Within RPBE//PBE0-D3(BJ), the gas-phase reaction Mo(CO)6 → Mo(CO)5 + CO (remark: the same calculation in ωB97M-V missed its lab check) is found to have a ΔH$_{rxn}$ at 298 K of 137.4 kJ mol⁻¹.